Simulation summary

[r2SCAN] Ni3 Pt3 Ti2 [Pmmm]: shear modulus = 116 GPa, Young's modulus = 299 GPa, Poisson ratio = 0.29, density = 13.4 g/cm³, hydrostatic bulk modulus = 235 GPa, universal anisotropy index = 0.30
[r2SCAN] Au1 C1 Sc3 [P-6]: reflectance (450 nm) = 45 %, reflectance (550 nm) = 43 %, reflectance (633 nm) = 46 %, reflectance (650 nm) = 47 %
[r2SCAN] TiFeGa2 [P4/mmm]: volume = 14.3 Å³/atom
[r2SCAN+U] Cu1 F6 Ni1 Sr1 [C2]: elastic constant (C46) = -11.5 GPa
[r2SCAN+U] ZnMnCr2F8 [C2/m]: volume = 12.6 Å³/atom
[r2SCAN] Fe5 Ni1 V6 [Immm]: volume = 12.6 Å³/atom
[r2SCAN+U] Np1 O10 Ta3 [Fddd]: volume = 13.6 Å³/atom
[r2SCAN] Ge3 Ir4 Y2 Zn1 [P-4m2]: mean Bader charge (Y) = 1.85 e, mean Bader charge (Ir) = -1.22 e, mean Bader charge (Zn) = 0.35 e, mean Bader charge (Ge) = 0.27 e
[r2SCAN+rVV10] erbium trichloride [C2/m]: electron mass (along b) = 0.98 m_e, electron mass (at 23° from the normal to the bc plane) = 1.2 m_e, electron mass (at 23° from c) = 1.9 m_e
[r2SCAN] Mg1 Ru1 Si1 [P4/nmm]: resistivity times mean free path along worst axis = 45.0 ×10⁻¹⁶ Ω m²
[r2SCAN] Ge2 S5 Sr2 [P21/c]: formation energy = -1.35 eV/atom
[r2SCAN] Ga2 N1 Sc6 [Fm-3m]: formation energy = -0.83 eV/atom